First-principles data

Crystal, Space group, Case, Method, Remark, Result
monoclinic ordered In₀.₂₅Al₀.₇₅N, "Pm, monoclinic", "neutral Vac_N (site 4 of 8), pure-element reservoirs, 32-atom supercell", SevenNet-0 (machine-learned potential), -, formation energy E_f 2.86 eV
orthorhombic Ga₅Co₂La, "Immm, orthorhombic", "(010) face, 10.2-Å-thick slab", LDA, doubtful: it includes the strain energy of another functional's geometry, surface energy γ 1.51 J m-2
NiCo₂Ta, -, "slab cut parallel to the (100) plane, thickness ~9 Å, Ir replacing the outermost Co atoms", PBEsol, -, net magnetization 0.23 μ_B/atom
tetragonal Al₄CaSrPo₈, "P422, tetragonal", -, PBEsol, -, calculated electronic band gap 0.60 eV
orthorhombic PtLa, "Cmcm, orthorhombic", "(100) face, 3.9-Å-thick slab", r2SCAN, -, mean distance to the closest neighbouring atom 2.828 Å; film thickness measured between the outermost atomic centers 2.508 Å; shortest nearest-neighbor distance 2.828 Å
tetragonal Sn₂In, "I4/mmm, tetragonal", "(001) face, 7.4-Å-thick slab", PBEsol, -, electron work function 4.04 eV
triclinic Cu₈BaP₄, "P1̄, triclinic", "(100) face, 10.1-Å-thick slab", HSE06, -, density of electronic states g(E) within roughly 0.2 eV on either side of the Fermi level 0.286 states/eV per atom
trigonal WTaTi, "P3m1, trigonal", "(112̄0) face, 6.8-Å-thick slab", r2SCAN, -, electron work function 4.73 eV